Compound & Space group & Theory & Remark & Result \\
\hline
ordered Sc0.4In0.2Al0.4N & R3m & r2SCAN+D3(BJ) & - & direction-averaged hole mass mh (harmonic mean) 0.650 mₑ \\
BaSrZnB2O6 & Cm & vdW-DF-C09 & doubtful & direction-averaged hole mass mh (harmonic mean) 1.234 mₑ \\
RbKAuP & P21/m & PBEsol+D3(BJ) & - & direction-averaged hole mass mh (harmonic mean) 1.326 mₑ \\
Ga4CO4 & I-4 & HISS & doubtful & direction-averaged hole mass mh (harmonic mean) 2.331 mₑ \\
CaCdOSe & P63mc & MS1 & - & direction-averaged hole mass mh (harmonic mean) 0.420 mₑ \\
MgCdZnTe3 & P63mc & r²SCAN & - & direction-averaged hole mass mh (harmonic mean) 0.339 mₑ \\
Cs2CaI3Cl & Immm & LDA & doubtful & direction-averaged hole mass mh (harmonic mean) 1.200 mₑ \\
SrSnP2O8 & C2/m & LDA+U & doubtful & direction-averaged hole mass mh (harmonic mean) 2.117 mₑ \\
AgTlGeCl6 & P312 & GGA-PBEsol & - & direction-averaged hole mass mh (harmonic mean) 1.401 mₑ; G_VRH 5.29 GPa; Hill-averaged Young's modulus 14.54 GPa; C11 34.56 GPa; C12 24.47 GPa \\
Na2RhO2F & P-3m1 & GGA-PBEsol & doubtful & direction-averaged hole mass mh (harmonic mean) 8.764 mₑ \\
Cu2GaBTeSe3 & P1 & GGA-PBEsol & - & direction-averaged hole mass mh (harmonic mean) 0.226 mₑ; G_VRH 36.64 GPa; Hill-averaged Young's modulus 94.99 GPa; highest phonon frequency at q = 0 for the cell used in the calculation 542.6 cm^-1; ΔH_mix relative to Cu2GaBSe4 (I-4) and Cu2GaBTe4 (I-4) 14.62 meV/atom; VRH Poisson's ratio 0.296 \\
ordered KZnP0.5As0.5 & P-6m2 & WC & - & direction-averaged hole mass mh (harmonic mean) 0.128 mₑ \\
Tl3ClBr2 & P-3m1 & TM & doubtful & direction-averaged hole mass mh (harmonic mean) 0.409 mₑ \\
InGeO3 & P-31m & r2SCAN+D3(BJ) & - & direction-averaged hole mass mh (harmonic mean) 0.847 mₑ \\
B2Al4P5As & P3m1 & r²SCAN & - & direction-averaged hole mass mh (harmonic mean) 0.379 mₑ \\
BaScAgS2Se & Cmcm & r2SCAN+D3(BJ)-ATM+SOC & - & direction-averaged hole mass mh (harmonic mean) 0.534 mₑ \\
Cd7S4Se3 & R3m & r2SCAN+D4 & - & direction-averaged hole mass mh (harmonic mean) 0.395 mₑ \\
ordered Mg0.75Zn0.25S0.75Te0.25 & R3m & r2SCAN+rVV10 & doubtful & direction-averaged hole mass mh (harmonic mean) 0.567 mₑ \\
CaPbCl2I2 & P-1 & r2SCAN+rVV10 & - & direction-averaged hole mass mh (harmonic mean) 1.405 mₑ; G_VRH 5.03 GPa; Hill-averaged Young's modulus 13.47 GPa; VRH Poisson's ratio 0.339; vL (polycrystal) 2.155 km/s \\
MgGaAlSeSTe2 & P1 & AK13 & - & direction-averaged hole mass mh (harmonic mean) 1.249 mₑ \\
K2RbErI6 & R3 & r²SCAN & doubtful & direction-averaged hole mass mh (harmonic mean) 1.254 mₑ \\
ZnGeS2 & P3m1 & vdW-DF3-opt1 & - & direction-averaged hole mass mh (harmonic mean) 0.723 mₑ \\
Zr2N2O & I4/mmm & PBEsol+U & doubtful & direction-averaged hole mass mh (harmonic mean) 0.734 mₑ \\
ordered AlAs0.6P0.4 & R3m & GGA-PBEsol & - & direction-averaged hole mass mh (harmonic mean) 0.289 mₑ \\
Sr3CaS3O & P4/mmm & r²SCAN & - & direction-averaged hole mass mh (harmonic mean) 1.107 mₑ; highest phonon frequency at q = 0 for the cell used in the calculation 273.1 cm^-1 \\
ordered Cd0.4Zn0.6S0.2Se0.8 & R3m & TASK & - & direction-averaged hole mass mh (harmonic mean) 0.471 mₑ \\
ordered Cs1.5Rb0.5AuP & Pm & GGA-PBEsol & - & direction-averaged hole mass mh (harmonic mean) 0.906 mₑ; G_VRH 6.94 GPa; Hill-averaged Young's modulus 18.63 GPa; VRH Poisson's ratio 0.342; vL (polycrystal) 2.197 km/s \\
AgAlGeSe2S2 & C2 & WC & doubtful & direction-averaged hole mass mh (harmonic mean) 0.344 mₑ \\
Ca3SiF2 & Cmcm & LDA & - & direction-averaged hole mass mh (harmonic mean) 0.461 mₑ \\
ordered Ga0.75Al0.25As0.25Sb0.5P0.25 & Pm & HISS+SOC & doubtful & direction-averaged hole mass mh (harmonic mean) 0.174 mₑ \\
RbBaP & P63/mmc & GAM & - & direction-averaged hole mass mh (harmonic mean) 0.244 mₑ; G_VRH 13.93 GPa; Hill-averaged Young's modulus 34.97 GPa; C11 44.24 GPa; C12 24.03 GPa \\
Ba3Ca3SeS5 & Cm & GGA-PBEsol & - & direction-averaged hole mass mh (harmonic mean) 0.520 mₑ; G_VRH 29.98 GPa; Hill-averaged Young's modulus 75.22 GPa; highest phonon frequency at q = 0 for the cell used in the calculation 237.0 cm^-1; ΔH_mix relative to BaCaS2 (R-3m) and BaCaSe2 (R-3m) 3.833 meV/atom; VRH Poisson's ratio 0.254 \\